## orthorhombic Mg₄SSe₂Te (No. 21), +1.6% uniaxial strain along [001]
DFT (PBEsol) results
hole conductivity effective mass (directional harmonic mean): 1.373 m_0
E_strained − E_unstrained: 0.490 meV per atom
σ (uniaxial, tension positive): 0.387 GPa

## tetragonal Li₁₀Zn₄O₉ (No. 137), +1% biaxial strain in the (001) plane
r2SCAN meta-GGA results
hole conductivity effective mass (directional harmonic mean): 1.863 m_0
E_strained − E_unstrained: 1.144 meV per atom
average in-plane stress (tensile positive): 1.932 GPa

## C4H4GaI3N2 (P-1)
DFT-LDA results
hole conductivity effective mass (directional harmonic mean): 2.262 m_0

## ScBiO4 (Cmmm), at 2 GPa
GLLB-SC results
hole conductivity effective mass (directional harmonic mean): 2.055 m_0

## Ga4TeSe3 (P63mc), +0.5% uniaxial strain along [1-100]
rev-vdW-DF2 results
hole conductivity effective mass (directional harmonic mean): 0.119 m_0
E_strained − E_unstrained: 0.108 meV per atom
σ (uniaxial, tension positive): 0.330 GPa

## BaSrZn4O6 (C2/m)
DFT (PBEsol) results
remark: doubtful
hole conductivity effective mass (directional harmonic mean): 1.017 m_0

## orthorhombic CaMgTi₄O₁₀ (No. 38)
DFT (PBEsol) results
hole conductivity effective mass (directional harmonic mean): 2.233 m_0

## BaSrSe2O8 (P-3m1)
HSE06 hybrid DFT results
remark: doubtful
hole conductivity effective mass (directional harmonic mean): 3.385 m_0

## rhombohedral COTe (No. 160), +2% uniaxial strain along [11-20], other dimensions held
rVV10 results
remark: doubtful
hole conductivity effective mass (directional harmonic mean): 1.473 m_0

## rhombohedral Ga₂SeS (No. 160)
r²SCAN+D3(BJ) results
hole conductivity effective mass (directional harmonic mean): 0.398 m_0

## CaC4O4 (I41/amd), +1.6% uniaxial strain along [100], other dimensions held
LAK results
remark: doubtful
hole conductivity effective mass (directional harmonic mean): 3.190 m_0

## tetragonal Mg₂CuScSe₄ (No. 82), at 6 GPa
DFT (PBEsol) results
remark: doubtful
hole conductivity effective mass (directional harmonic mean): 1.614 m_0

## rhombohedral Pb₇S₆Se (No. 148)
mBEEF results
remark: doubtful
hole conductivity effective mass (directional harmonic mean): 0.153 m_0

## monoclinic ZnN₆ (No. 5), +1.6% biaxial strain in the (010) plane
DFT (PBEsol) results
hole conductivity effective mass (directional harmonic mean): 1.834 m_0
E_strained − E_unstrained: 0.314 meV per atom
average in-plane stress (tensile positive): 0.435 GPa

## monoclinic CH₇N₇O₄ (No. 7), -3% biaxial strain in the (001) plane
rVV10 results
remark: doubtful
hole conductivity effective mass (directional harmonic mean): 3.693 m_0

## half-Heusler TiPtGe, -0.75% uniaxial strain along [110]
DFT (PBEsol) results
hole conductivity effective mass (directional harmonic mean): 0.665 m_0
E_strained − E_unstrained: 0.549 meV per atom
σ (uniaxial, tension positive): -1.344 GPa

## Sn₂SeTe, 2D form
rMS-RPBEl results
hole conductivity effective mass (directional harmonic mean): 0.084 m_0

## monoclinic Ba₂Si₃O₈ (No. 4)
HSE06 hybrid DFT results
remark: doubtful
hole conductivity effective mass (directional harmonic mean): 5.136 m_0

## monoclinic C₆H₁₈BGaO (No. 14), at 0.5 GPa
r²SCAN+D3(BJ) results
hole conductivity effective mass (directional harmonic mean): 3.807 m_0

## orthorhombic tridymite (SiO2) (C2221), +1.8% shear strain between [001] and [100]
PBEsol+D3 results
remark: doubtful
hole conductivity effective mass (directional harmonic mean): 2.748 m_0

## monoclinic Hf₃Si₃N₈ (No. 5)
AM05 results
remark: doubtful
hole conductivity effective mass (directional harmonic mean): 1.373 m_0

## monoclinic SnGe₃Se₃Te (No. 6), +1.12% shear strain between [010] and [100]
rev-vdW-DF2 results
hole conductivity effective mass (directional harmonic mean): 0.344 m_0
E_strained − E_unstrained: 0.356 meV per atom
stress in shear: 0.398 GPa

## C4H5BrN2O (P-1)
rVV10 results
hole conductivity effective mass (directional harmonic mean): 3.110 m_0

## tetragonal BeZn₄Se₅ (No. 82), on the lattice of BeCd4Se5
r2SCAN meta-GGA results
hole conductivity effective mass (directional harmonic mean): 0.288 m_0